Simulation summary

1. low-density non-crystalline InGaZnO4 (mass density 4.75 g/cm³), O atom (of a hydroxyl; neighbours Ga at 1.93 Å (which has 4 O), Zn at 2.18 Å (4 O); H at 0.975 Å; 0.98 Å from the defect) at interstitial H (charge +1; as a hydroxyl; nearest metals Ga at 2.4 Å, Zn at 2.5 Å, Zn at 2.7 Å, Zn at 2.7 Å and Zn at 3.2 Å): HSE06 on r²SCAN geometries (remark: such values missed their lab check; a learned potential made the glass; the sign means little, as η is near 1) quadrupole coupling C_Q of ¹⁷O -6.55 MHz, field-gradient asymmetry η 0.90